1. BiMg₄Pd, (001)-oriented slab, approximately 10 Å thick, indexed in the ordered unit cell, with Zn on the outermost Mg sites: HISS+SOC computed bandgap energy 0.00 eV
2. hexagonal C₆Li in P6/mmm, (101̄0) face, film thickness 3.7 Å: PBEsol DOS near E_F (about ±0.2 eV) 0.183 states/eV per atom
3. orthorhombic CsHO in Pnma, (010) face, film thickness 8.6 Å: HISS (remark: doubtful: it includes the strain energy of another functional's geometry) surface energy per unit area 0.25 J/m2
4. Cu3Si2 in R-3m, (10-11) surface, 6.9 Å film: r2SCAN workfunction 4.51 eV